Computed values

HSE06 predicts that the (10-11) surface of MgZnSnF6 [P312] (ending in F over F and Mg, from the bulk band edges) has an ionization potential of 7.46 eV.
HSE06 gives a (0 0 1)-oriented surface of ZnInAlTe3Se [P1] (terminated by a half-occupied layer of In over Te, from the bulk band edges) an ionization potential of 5.27 eV.
HSE06 predicts that the (100) surface of KLi2BO3 [Pnma] (ending in K over O, from the bulk band edges) has an ionization potential of 5.59 eV.
r2SCAN predicts that a (1 0 1)-oriented surface of BaSO4 [Pnma] (terminated by Ba over 2 O, from the bulk band edges) has an ionization potential of 5.82 eV.
r2SCAN gives a (1 0 1)-oriented surface of SrRh2F11 [I4/mcm] (terminated by F over F, from the bulk band edges) an ionization potential of 7.88 eV.
r²SCAN+rVV10 gives a (0001)-oriented surface of TeSe2 [R-3m] (terminated by Se over Te, from the bulk band edges) an ionization potential of 5.56 eV.
HSE06 predicts that the (10-11) surface of AlRhO3 [P63/mmc] (ending in half a plane of Rh over 2 O, from the bulk band edges) has an ionization potential of 6.55 eV.
HSE06 gives the (001) surface of Sr3Cu2Sc2O5S2 [I4/mmm] (ending in half a plane of Cu over S, from the bulk band edges) an ionization potential of 5.62 eV.